DFT results

## surface step CHCHCHCHC* + O* → CHCCHCHC* + OH* on the (10-11) face of ruthenium
RPBE//rev-vdW-DF2 results
remark: not checked against measurements
reaction energy (each species adsorbed separately): 0.50 eV

## surface reaction cyclo[CH(O)CHCHCHCHCH](ads) → cyclo[CCH(O)CHCHCHCH](ads) + H(ads) on Mo(111)
optB88-vdW//rev-vdW-DF2 results
remark: not checked against measurements
reaction energy (each species adsorbed separately): -0.20 eV

## HCOOH(a) → CHOH(a) + O(a) on the Rh(111) facet
rev-vdW-DF2 results
remark: not checked against measurements
reaction energy (each species adsorbed separately): 0.19 eV

## OH-terminated amorphous SiO2 (4.1 OH nm⁻²), reaction [C5H9O2]* + MoCl5 → Cl* + [C5H9O2]MoCl4 at a full inhibitor layer of pivalic acid (bound by tBuCOOH + OH* → C5H9O2* + H2O; 2.8 per nm²), 1.45 nm² surface unit cell
r2SCAN+rVV10 results
remark: not checked against measurements; one patch of a glass that a learned potential made; the slab has a lower form
reaction energy (from the separated reactants to the adsorbed products): -0.83 eV
reaction energy (from the separated reactants to the separated products): -0.17 eV

## CH2CH(CH2)O(a) → CH2CH(CH)O(a) + H(a) on the Ir(211) facet
optB88-vdW//rev-vdW-DF2 results
remark: not checked against measurements
reaction energy (each species adsorbed separately): -0.26 eV

## elementary step CHNH* + * → CH* + NH* on Cu(111)
RPBE//rev-vdW-DF2 results
remark: not checked against measurements
reaction energy (each species adsorbed separately): 0.89 eV